At the r²SCAN+rVV10 level, LiHCO3·H2O [No. 7] shows a formation energy of -1.44 eV/atom. According to r²SCAN, elpasolite-type (NH4)2NaAlF6 has a formation energy of -1.84 eV/atom. According to r²SCAN+rVV10, Tl2AgFeBr6 [No. 87] has a formation energy of -0.75 eV/atom. According to r²SCAN+rVV10, NaPbIO6 [No. 102] has a formation energy of -0.84 eV/atom. At the r²SCAN level, Li5CoN3 [C2/m] (no spin) shows a formation energy of -0.36 eV/atom. At the r²SCAN+U level, cerium orthophosphate [No. 63] shows a formation energy of -2.98 eV/atom. When CePO4 (monazite, P21/c) is measured, the formation enthalpy is -3.358 eV/atom. According to r²SCAN+rVV10, CsYS4 [No. 125] has a formation energy of -1.47 eV/atom. According to PBE, LaPtP [No. 109] has a formation energy of -1.40 eV/atom. According to r²SCAN, Dy2CoIrO6 [P21/c] has a formation energy of -2.49 eV/atom. At the PBE level, TiNiGa [P63/mmc] shows a formation energy of -0.52 eV/atom. At the PBE level, NaAlI2Cl2 [No. 152] shows a formation energy of -1.29 eV/atom. At the PBE level, tetragonal Sr2ZnMoO6 shows a formation energy of -2.34 eV/atom.